Computed values

We ran HISS on ordered In0.5Ga0.5BP2 (Amm2) (remark: doubtful) and found that its calculated minimum direct band gap is 1.423 eV.
When CTe2 (Pa-3) (at p = 6 GPa) is calculated with r2SCAN-L, the calculated minimum direct band gap is 0.640 eV.
We ran PBEsol on Ti6ZnAl (Pm-3) and found that its atomic volume is 16 A^3/atom.
When hcp Hf (biaxial ε∥ = -0.5%, (10-10) plane) is calculated with HSEsol (remark: without LO-TO splitting), the highest Γ-point phonon frequency is 97 cm⁻¹.